{"compound": "Ca5MnP4", "space_group": "Cm", "method": "r²SCAN", "root-mean-square displacement of Ca along one axis at 298 K [Å]": 0.111, "root-mean-square displacement of Mn along one axis at 298 K [Å]": 0.098, "root-mean-square displacement of P along one axis at 298 K [Å]": 0.102}
{"compound": "Mg2MnSe3", "space_group": "Imm2", "method": "r2SCAN+rVV10", "root-mean-square displacement of Mg along one axis at 298 K [Å]": 0.129, "root-mean-square displacement of Mn along one axis at 298 K [Å]": 0.129, "root-mean-square displacement of Se along one axis at 298 K [Å]": 0.121}